Computed values

## Mo5 Ta1 W1 (space group I4mm), substitutional hafnium on the molybdenum site (site 1 of 5), 1 in 25
HSE06 results
ΔE_sub: 1.1 eV

## KLaSiSe4 (space group P21), Bi substituting for Si, 1 in 4
r2SCAN+rVV10 results
remark: doubtful: it includes the strain energy of another functional's geometry
ΔE_sub: 2.7 eV

## Ba4 Ge1 I2 Te1 (space group P2/m), substitutional nitrogen on the germanium site, 1 in 4
PBEsol+D3(BJ) results
remark: doubtful: it includes the strain energy of another functional's geometry
ΔE_sub: 0.0 eV

## Au2 Nb1 (space group P6/mmm), substitutional yttrium on the niobium site, 1 in 9
HSE06 results
remark: doubtful
ΔE_sub: -1.9 eV

## La4YSe5 (space group I4/mmm), Te substituting for Se (next to 6 La), 1 in 25
r2SCAN+SOC results
ΔE_sub: 1.1 eV

## B2 VRu (space group Pm3̄m), substitutional antimony on the ruthenium site, 1 in 16
r²SCAN results
ΔE_sub: 1.7 eV

## L12 TiCo3 (space group Pm-3m), Sb substituting for Co, 1 in 24
r²SCAN results
remark: doubtful: the cells may differ in a second way, such as a distortion that only some of them made, so their differences needn't come from the stated change
ΔE_sub: 0.4 eV

## As1 P3 (space group Cm), substitutional antimony on the arsenic site, 1 in 12
optB88-vdW results
remark: doubtful: it includes the strain energy of another functional's geometry
ΔE_sub: 0.4 eV